{"formula": "Si3N4", "case": "recoiling Si atom, β-Si3N4 structure, bonded to 4 N, 182-atom cell at 0 K, kicked about 3° off [-1010], 55° from pointing at a bonded neighbour, on a line that passes 0.9 Å from the N atom 3.2 Å ahead, one trajectory after a recoil of 74 eV", "xc": "HSE06 on r²SCAN geometries", "remark": "not checked against measurements", "energy stored in the relaxed damage [eV]": 16.83}
{"formula": "C", "sg": "Fd-3m", "case": "recoiling C atom, bonded to 4 C, 184-atom cell at 0 K, kicked along [-1 -0.52 -0.09], 43° from pointing at a bonded neighbour, on a line that passes 0.8 Å from the C atom 2.4 Å ahead, one trajectory after a recoil of 39.1 eV", "xc": "DFT-r2SCAN", "remark": "not checked against measurements", "energy stored in the relaxed damage [eV]": 11.84}
{"formula": "silicon carbide (SiC)", "sg": "No. 186", "case": "recoiling Si atom, one simulation of a 22.6 eV primary knock-on atom with 4 bonds to C on one of the crystallographically distinct 4H sites, supercell of 192 atoms at 0 K, launched towards one bonding partner roughly 3° off their axis, 3° from the direction to a bonded atom and 109° from the c axis, along a line missing the carbon atom 1.9 Å ahead by 0.1 Å", "xc": "HSE06 on r²SCAN geometries", "remark": "not checked against measurements", "energy stored in the relaxed damage [eV]": 6.42}
{"formula": "alumina (Al2O3)", "case": "recoiling Al atom, corundum-type, single 88.7 eV recoil event in a cell of 190 atoms at 0 K, primary knock-on atom bonded to 6 O, launched ~3° off [10-10] and 37° off the vector to a bonded neighbour, aimed to miss the Al atom 2.7 Å ahead by 0.6 Å", "xc": "HSE06 on r²SCAN geometries", "remark": "not checked against measurements", "energy stored in the relaxed damage [eV]": 7.54}
{"formula": "HfO2", "case": "recoiling O atom, monoclinic baddeleyite structure, axes a < b < c, β = 99°, bonded to 4 Hf, 192-atom cell at 0 K, kicked about 3° off [001], 50° from pointing at a bonded neighbour, on a line that passes 0.2 Å from the O atom 2.6 Å ahead, one trajectory after a recoil of 20.6 eV", "xc": "RPBE on r²SCAN geometries", "remark": "not checked against measurements", "energy stored in the relaxed damage [eV]": 5.24}
{"formula": "aluminum nitride (AlN)", "sg": "No. 186", "case": "recoiling N atom, wurtzite lattice, 4 Al nearest neighbours, simulation cell of 192 atoms at 0 K, initial velocity at roughly 3° to [000-1] and 3° to the direction towards a bonded neighbour, along a line passing 0.1 Å from the Al atom 1.9 Å in front, a single 117 eV recoil event", "xc": "PBEsol on r²SCAN geometries", "remark": "not checked against measurements", "energy stored in the relaxed damage [eV]": 11.41}